Calculated properties

## tantalum niobium sulfide Ta<sub>3</sub>NbS<sub>8</sub> (space group R-3m, No. 166)
r²SCAN results
DOS near E<sub>F</sub> (about ±0.4 eV): 0.472 states/eV per atom

## TiIrAl<sub>5</sub> intermetallic (space group P4/mmm, No. 123), ruthenium substituting for iridium, 1/4 substitution
r²SCAN results
unit-cell parameter a: 4.134 Å
lattice constant c: 6.600 Å
mean distance between the dopant and its 8 nearest neighbours: 2.468 Å
relative change in mean atomic volume: -0.171 %

## ScHfAg intermetallic (space group Pnma, No. 62)
MACE-MPA-0 (machine-learned potential) results
E<sub>form</sub>: -0.1 eV per atom

## MgO (space group Fm-3m), Hf substituting for Mg, 1 in 27
LDA results
remark: doubtful: the moment doesn't fit the electron count, so bands are partly filled on this k-mesh
total spin moment per cell: 1.865 μB
maximum atom-resolved spin moment: 0.995 μB

## cesium platinum oxide Cs<sub>4</sub>PtO<sub>4</sub>, (010)-oriented film, film thickness ~13 Å, plane indexed on the ordered lattice
BEEF-vdW results
DOS near E<sub>F</sub> (about ±0.2 eV): 1.249 states/eV per atom

## YRuCu intermetallic (space group C2/m, No. 12), calcium substituting for yttrium, 1/12 substitution
r2SCAN+SOC results
DOS near E<sub>F</sub> (about ±0.4 eV): 0.600 states/eV per atom

## Ti<sub>3</sub>Ir<sub>2</sub>NiGa<sub>2</sub>Si (space group Amm2, No. 38)
r2SCAN+rVV10 results
calculated energy band gap: 0.0 eV

## tantalum molybdenum arsenide TaMoAs<sub>2</sub> (space group P-3m1, No. 164), (10-10) face, 5.7 Å thick layer
r²SCAN results
DOS near E<sub>F</sub> (about ±0.2 eV): 0.766 states/eV per atom

## Hf<sub>2</sub>CSb (space group P6<sub>3</sub>/mmc, No. 194)
r2SCAN+SOC results
calculated energy band gap: 0.0 eV

## palladium telluride Pd<sub>2</sub>Te, (001)-oriented film, roughly 12 Å in thickness, outermost Pd sites occupied by Ag
GGA-PBEsol results
⟨d<sub>NN</sub>⟩: 2.746 Å
thickness between the outermost atoms: 11.29 Å
shortest interatomic distance between a substituted site and the remainder of the film: 2.849 Å

## Mo<sub>3</sub>Ru<sub>2</sub>Ni intermetallic (space group P-6m2, No. 187), (11-20) face, 6.8 Å thick layer
HISS results
remark: doubtful: it includes the strain energy of another functional's geometry
γ<sub>surf</sub>: 2.8 J/m^2

## Hf3Zr2C3N2 (space group P1), neutral Hf vacancy (site 3 of 3), 30-atom cell, from the pure elements
HSE results
remark: doubtful: it includes the strain energy of another functional's geometry
formation energy: 8.6 eV